Crystal; Symmetry; System; Theory; Remark; Result
Sn4Fe; P4/mcc; (101)-oriented surface, 6.4 Å film; PBEsol+DMFT; -; "largest lasting moment of a d shell in the paramagnet 1.525 μB; largest instantaneous moment of a d shell 2.144 μB"
Ta2WMoN4; P2/m; Hf substituting for Ta (site 2 of 2), 1 in 8; DFT-PBEsol; -; density of states within about 0.4 eV of the Fermi level 0.383 states/eV per atom
Cu3Ag5; I4mm; -; DFT-r2SCAN; -; formation energy 0.09 eV/atom
Ta2Mg2O7; P-1; (010)-oriented surface, 5.1 Å film; DFT-r2SCAN; -; ionization potential 7.15 eV
zinc cyanamide (ZnCN2); I-42d; -; PET-OMAD-S (machine-learned potential); -; formation energy -0.12 eV/atom
Co2Cr2V3Nb; I4mm; -; r2SCAN+rVV10; doubtful; magnetic moment 0.29 μB/atom
VMgO3; Cmcm; nitrogen incorporated on the oxygen sublattice (N_O) (2-fold site), 1 in 24; DFT-PBEsol; -; "net spin moment of the cell 7 μB; largest spin moment on one atom 0.755 μB"
Cu2GeS3; Imm2; (010) surface, 22.1 Å film; DFT-r2SCAN; -; "mean distance to the nearest neighbour 2.226 Å; distance between the film's outermost nuclei 20.48 Å; shortest distance between two atoms 2.186 Å"
CoRh7Al8; Fd-3m; far pair; DFT-PBEsol; -; "density of states within about 0.4 eV of the Fermi level 0.356 states/eV per atom; interaction energy of the pair (negative for attraction) 0.025 eV"
BiAgBaS3; P21/m; neutral silver vacancy defect (Vac_Ag), 24-atom cell, from the pure elements; DFT-r2SCAN; -; formation energy 0.86 eV
Y2TeS; P63/mmc; -; WC; -; density of states within about 0.4 eV of the Fermi level 0.335 states/eV per atom
Rh5W3; Amm2; niobium incorporated on the tungsten sublattice (Nb_W) (site 1 of 3), 1 in 12; DFT-HSE06; -; density of states within about 0.4 eV of the Fermi level 0.570 states/eV per atom